First-principles data

1. Ta2W2Co2PbSn in Pmma, no. 51: r2SCAN meta-GGA net magnetic moment μ 0.00 μB/atom